{"formula": "TiBi2AlO6", "sg": "R3", "xc": "PW91", "formation enthalpy [eV atom⁻¹]": -2.10}
{"formula": "MgGeN2", "sg": "P3m1", "xc": "r2SCAN+D3(BJ)", "formation enthalpy [eV atom⁻¹]": -0.55}
{"formula": "Hf3TiS8", "sg": "I-42m", "xc": "PET-OMAD-S (machine-learned potential)", "formation enthalpy [eV atom⁻¹]": -1.31}
{"formula": "B6Al2P7As", "sg": "P3m1", "xc": "PET-OMAD-S (machine-learned potential)", "formation enthalpy [eV atom⁻¹]": -0.22}
{"formula": "CsAgCl2", "sg": "P-3m1", "xc": "DFT-r2SCAN", "formation enthalpy [eV atom⁻¹]": -1.34}
{"formula": "Ti2NCl", "sg": "P-6m2", "xc": "DFT-PBE", "formation enthalpy [eV atom⁻¹]": -1.04}
{"formula": "GeSb2STe3", "sg": "Imm2", "xc": "DFT-PBE", "formation enthalpy [eV atom⁻¹]": -0.01}
{"formula": "Rb2SrCaBr6", "sg": "P21/c", "xc": "PBE+D3(BJ)", "remark": "doubtful: it includes the strain energy of another functional's geometry", "formation enthalpy [eV atom⁻¹]": -2.21}
{"formula": "GaAl7P8", "sg": "Pm", "xc": "LAK", "remark": "doubtful: it includes the strain energy of another functional's geometry", "formation enthalpy [eV atom⁻¹]": -0.73}
{"formula": "SnGe3S2Se2", "sg": "Pm", "xc": "WC", "remark": "doubtful: it includes the strain energy of another functional's geometry", "formation enthalpy [eV atom⁻¹]": -0.30}
{"formula": "K4SbVO6", "sg": "P3", "xc": "DFT (LDA)", "remark": "doubtful: it includes the strain energy of another functional's geometry", "formation enthalpy [eV atom⁻¹]": -1.96}
{"formula": "Sn2CdZnO4", "sg": "Cm", "xc": "DFT-PBEsol", "remark": "doubtful: it includes the strain energy of another functional's geometry", "formation enthalpy [eV atom⁻¹]": -1.18}